With a calculation of effective masses (r2SCAN on HSE06's structure, without spin-orbit coupling), we obtain for CuAu-ordered In0.5Ga0.5P a splitting between the spin-up and spin-down conduction band minima of 0.00 eV, an energy of the next band above the CBM at the same k-point, relative to the CBM of 0.64 eV, a minimum VB1–VB2 splitting over states near the VBM of 0.00 eV, a hole effective mass in the lightest direction of 0.37 mₑ, a largest principal effective mass of holes of 0.48 mₑ and an absolute VBM offset between spin channels of 0.00 eV.

Calculations on SrBaNBr [R-3m, No. 166] with a calculation of effective masses (r2SCAN on HSE06's structure, without spin-orbit coupling) yield a splitting between the spin-up and spin-down conduction band minima of 0.00 eV, an energy of the next band above the CBM at the same k-point, relative to the CBM of 0.52 eV, a minimum VB1–VB2 splitting over states near the VBM of 0.00 eV, a hole effective mass in the lightest direction of 4.46 mₑ, an absolute VBM offset between spin channels of 0.00 eV and an energy separation between the highest and second-highest valence bands at the VBM k-point of 0.10 eV.

With a calculation of effective masses (r2SCAN on HSE06's structure, without spin-orbit coupling), we obtain for GeS2 [I-42d, No. 122] a splitting between the spin-up and spin-down conduction band minima of 0.00 eV, an energy of the next band above the CBM at the same k-point, relative to the CBM of 0.13 eV, a minimum VB1–VB2 splitting over states near the VBM of 0.26 eV, a hole effective mass in the lightest direction of 1.44 mₑ, a largest principal effective mass of holes of 1.62 mₑ and an absolute VBM offset between spin channels of 0.00 eV.

With a calculation of effective masses (r2SCAN on HSE06's structure, without spin-orbit coupling), we obtain for zircon-type TiSiO4 a splitting between the spin-up and spin-down conduction band minima of 0.00 eV, an energy of the next band above the CBM at the same k-point, relative to the CBM of 0.14 eV, a minimum VB1–VB2 splitting over states near the VBM of 0.26 eV, a hole effective mass in the lightest direction of 1.54 mₑ, a largest principal effective mass of holes of 4.21 mₑ and an absolute VBM offset between spin channels of 0.00 eV.

With a calculation of effective masses (r2SCAN on HSE06's structure, without spin-orbit coupling), we obtain for Sr3MoO6 [P21/c] a splitting between the spin-up and spin-down conduction band minima of 0.00 eV, an energy of the next band above the CBM at the same k-point, relative to the CBM of 0.24 eV, a minimum VB1–VB2 splitting over states near the VBM of 0.00 eV, a hole effective mass in the lightest direction of 4.30 mₑ, a largest principal effective mass of holes of 9.28 mₑ and an absolute VBM offset between spin channels of 0.00 eV.

With a calculation of effective masses (r2SCAN on HSE06's structure, without spin-orbit coupling), we obtain for Sr4AsI5 [C2/m] a splitting between the spin-up and spin-down conduction band minima of 0.00 eV, an energy of the next band above the CBM at the same k-point, relative to the CBM of 1.10 eV, a minimum VB1–VB2 splitting over states near the VBM of 0.18 eV, a hole effective mass in the lightest direction of 0.48 mₑ, an absolute VBM offset between spin channels of 0.00 eV and an energy separation between the highest and second-highest valence bands at the VBM k-point of 0.27 eV.

Calculations on palmierite-type Sr3P2O8 with a calculation of effective masses (r2SCAN on HSE06's structure, without spin-orbit coupling) yield a splitting between the spin-up and spin-down conduction band minima of 0.00 eV, an energy of the next band above the CBM at the same k-point, relative to the CBM of 0.58 eV, a minimum VB1–VB2 splitting over states near the VBM of 0.00 eV, a hole effective mass in the lightest direction of 1.72 mₑ, a largest principal effective mass of holes of 4.94 mₑ and an absolute VBM offset between spin channels of 0.00 eV.

Calculations on chalcopyrite SnMgP2 with a calculation of effective masses (r2SCAN on HSE06's structure, without spin-orbit coupling) yield a splitting between the spin-up and spin-down conduction band minima of 0.00 eV, an energy of the next band above the CBM at the same k-point, relative to the CBM of 0.18 eV, a minimum VB1–VB2 splitting over states near the VBM of 0.01 eV, a hole effective mass in the lightest direction of 0.56 mₑ, a largest principal effective mass of holes of 0.66 mₑ and an absolute VBM offset between spin channels of 0.00 eV.

Calculations on MgZn3S4 [P-43m] with a calculation of effective masses (r2SCAN on HSE06's structure, without spin-orbit coupling) yield a splitting between the spin-up and spin-down conduction band minima of 0.00 eV, an energy of the next band above the CBM at the same k-point, relative to the CBM of 1.00 eV, a minimum VB1–VB2 splitting over states near the VBM of 0.00 eV, a hole effective mass in the lightest direction of 0.94 mₑ, a largest principal effective mass of holes of 0.94 mₑ and an absolute VBM offset between spin channels of 0.00 eV.

With a calculation of effective masses (r2SCAN on HSE06's structure, without spin-orbit coupling), we obtain for Tl4SiS4 [Cc] a splitting between the spin-up and spin-down conduction band minima of 0.00 eV, an energy of the next band above the CBM at the same k-point, relative to the CBM of 0.05 eV, a minimum VB1–VB2 splitting over states near the VBM of 0.23 eV, a hole effective mass in the lightest direction of 0.71 mₑ, a largest principal effective mass of holes of 2.56 mₑ and an absolute VBM offset between spin channels of 0.00 eV.